First-principles data

Compound; Space group; System; Method; Result
(110)-oriented tetragonal Sc₂RuIn surface; P4/mmm; thickness t = 4.6 Å; r²SCAN; "average nearest-neighbor distance 2.746 angstrom; distance between the top and bottom atomic planes of the slab 2.336 angstrom; min. internuclear distance 2.620 angstrom"
orthorhombic Mg₅MnPt₆; Immm; neutral Pt vacancy (next to 6 Mg, 2 Mn and 4 Pt), 24-atom host supercell; r²SCAN; "mean radial displacement of the defect's first coordination shell (positive outward) -0.021 angstrom; maximum atomic displacement in the host lattice 0.096 angstrom"